Computed values

TiVIn in I4mm, no. 107 by rSCAN => DOS within ~0.4 eV of E_F 0.593 states/eV per atom, near-E_F spin polarization -33.46 %, maximum local spin moment 1.783 μ_B
ZrTiSi in P4/nmm, no. 129, neutral interstitial N atom (N_i), 24-atom supercell by PBEsol => DOS within ~0.4 eV of E_F 0.684 states/eV per atom
Ta5Tl3 in Cmmm, no. 65 by PBEsol => DOS within ~0.4 eV of E_F 0.579 states/eV per atom
Mo5Al3 in C2/c, Mn substituting for Mo (14-fold site), 1 in 20 by r²SCAN => DOS within ~0.4 eV of E_F 0.577 states/eV per atom, near-E_F spin polarization 7.31 %, total spin moment per cell 2.721 μ_B, maximum local spin moment 2.999 μ_B
In9GaSnPb in Pmm2 by r²SCAN (remark: doubtful: the k-mesh, or the interpolation on it, may be too coarse) => DOS within ~0.4 eV of E_F 0.389 states/eV per atom
Y8CoAg2 in C2/m by TPSS => DOS within ~0.4 eV of E_F 0.995 states/eV per atom
Hf3TiSe8 in R-3m, no. 166 by LDA => DOS within ~0.4 eV of E_F 0.189 states/eV per atom
PtNiCu6 in C2/m, no. 12, neutral Pt antisite on the Cu site (PtCu) (next to 8 Cu, 1 Ni and 3 Pt), 32-atom supercell by HISS => DOS within ~0.4 eV of E_F 0.254 states/eV per atom
Sr2Pd3InSn4 in P-4m2, neutral Pd-on-Sn antisite (site 3 of 3), 30-atom cell by r2SCAN+SOC => DOS within ~0.4 eV of E_F 0.440 states/eV per atom
ZrIBr2 in Cmcm, no. 63, Se-on-Br substitution (SeBr), sublattice concentration 1/16 by r2SCAN+D3(BJ)+SOC => DOS within ~0.4 eV of E_F 0.182 states/eV per atom
CaPdAlSi2 in I-4m2, no. 119, neutral Pd-site vacancy (VPd), 45-atom supercell by HSE06 => DOS within ~0.4 eV of E_F 0.180 states/eV per atom
Ba2LiAg3In3Ge in P-4m2, no. 115 by PBEsol => DOS within ~0.4 eV of E_F 0.628 states/eV per atom
Zr8CN7 in P4/mmm by r²SCAN => DOS within ~0.4 eV of E_F 0.295 states/eV per atom
Hf2TiTe6, neutral Hf vacancy in a sheet, 27-atom cell by HSE06 (remark: doubtful) => DOS within ~0.4 eV of E_F 0.315 states/eV per atom
Sr5Ir3O12 in P-62m, no. 189 by r²SCAN => DOS within ~0.4 eV of E_F 0.516 states/eV per atom
Ta3NbS8 in R-3m by r2SCAN+D3(BJ) => DOS within ~0.4 eV of E_F 0.472 states/eV per atom, alloy formation enthalpy from the R-3m parent compounds TaS2 and NbS2 -2.544 meV per atom